First-principles data

Calculations on Ir2Co5 [R-3m] with MS-PBEl yield a density of states N(E) averaged over approximately EF ± 0.4 eV of 0.963 states/eV per atom, a spin polarization near EF of -41.01 % and a largest local spin magnetic moment μ_spin of 1.938 μ_B.
Calculations on In5P3AsSb [#8] with DFT (PBEsol) yield a calculated E_LUMO − E_HOMO of 0.000 eV.
Calculations on LuScO3 [#62] with r2SCAN+rVV10 yield a heat of formation of -3.90 eV atom⁻¹.
Calculations on a (10-10) film of Au5Al (about 13 Å thick ({11-20} on the underlying hexagonal axes), with Hg for the outermost Au) with r2SCAN meta-GGA yield a work function Φ of 4.45 eV.
With DFT (PBEsol), we obtain for a sulfur substitutional on chlorine (SCl) in K4MnCl6 [#229] (1 in 18) a substitution energy of 2.00 eV.
Calculations on Mg3Y2(110) surface [#123] (5.3 Å film) with r2SCAN+D3(BJ)-ATM yield a work function Φ of 3.57 eV.
Calculations on a neutral oxygen monovacancy (VO) (site 2 of 4) in AgSO4 [#2] (36-atom cell, from the pure elements) with r2SCAN meta-GGA yield a formation energy of 1.87 eV.
Calculations on a neutral Ga vacancy in SrAuZnGa2 [I-4m2] (25-atom cell, from the pure elements) with BEEF-vdW (remark: doubtful: it includes the strain energy of another functional's geometry) yield a formation energy of 0.64 eV.
With DFT (PBEsol), we obtain for a neutral silver antisite on the yttrium site (AgY) (next to 4 Se and 2 Te) in YAgSeTe [#35] (32-atom cell, from the pure elements) a formation energy of 5.32 eV.
With r2SCAN+SOC, we obtain for Y3O [#182] a density of states N(E) averaged over approximately EF ± 0.4 eV of 1.103 states/eV per atom.
Calculations on YZnGa3 [#107] with HSE06 hybrid DFT yield a calculated bandgap of 0.00 eV.
Calculations on Y4Ag2ZnAl(10-10) surface [#166] (4.4 Å film) with BEEF-vdW (remark: doubtful: it includes the strain energy of another functional's geometry) yield a surface energy σ of 1.17 J m-2.
With r2SCAN meta-GGA, we obtain for Ba2CuZn(10-10) surface [#194] (11.6 Å film) a surface energy σ of 0.59 J m-2.
With DFT (PBEsol), we obtain for Ge substituting for Al in SrAl2Te4 [Cccm] (1 in 8) a substitution energy of 1.36 eV.
Calculations on a sheet of TaPdNiTe3 [P21/m] (1 layer) with PET-OMat-S (machine-learned potential) (remark: doubtful: it includes the strain energy of another functional's geometry) yield a heat of formation of -0.39 eV atom⁻¹.
With HSE06 hybrid DFT, we obtain for a zinc substitutional on gallium (ZnGa) (site 3 of 3) in ScRh6Ga5 [#12] (1 in 15) a substitution energy of 0.02 eV.
With r2SCAN meta-GGA, we obtain for CsRbNa4AsP [#5] (remark: doubtful) a directionally averaged hole effective mass (harmonic mean) of 1.202 m0.
In experiments on undoped ZrV2O7 (Pa-3), the optical gap is 2.05 eV (ceramic, 298 K, UV-vis absorption). Calculations on Fe substituting for Zr in ZrV2O7 [Pa-3] (1 in 4) with HSE06 hybrid DFT yield a calculated largest Eg near the Fermi energy of 2.589 eV, a total magnetic moment per cell of 4 μ_B and a largest local spin magnetic moment μ_spin of 3.663 μ_B.
Calculations on Au6Ag5Sn [C2/m] with r2SCAN meta-GGA yield a volume per atom of 17.9 Å3/atom.
Calculations on a phosphorus substitutional on silicon (PSi) (site 3 of 7) in Ge5Si7 [#25] (1 in 28) with GFN1-xTB (tight binding) yield a calculated largest Eg near the Fermi energy of 0.229 eV and a calculated E_LUMO − E_HOMO of 0.000 eV.
Calculations on TiNbNi2Zn2 [#164] with PET-OMat-S (machine-learned potential) (remark: without LO-TO splitting) yield a maximum zone-center phonon frequency (no LO-TO splitting) of 313 cm^-1.
With DFT (PBEsol), we obtain for ScNb2B4 [#71] a Debye characteristic temperature from elastic data of 886.6 K.
Calculations on ZrCd3 [#221] with HSE06 hybrid DFT (remark: doubtful: it includes the strain energy of another functional's geometry) yield a heat of formation of -0.12 eV atom⁻¹.
Calculations on a sodium substitutional on zirconium (NaZr) in Al4Zr2C5 [#166] (1 in 6) with SevenNet-0 (machine-learned potential) yield a substitution energy of 5.13 eV.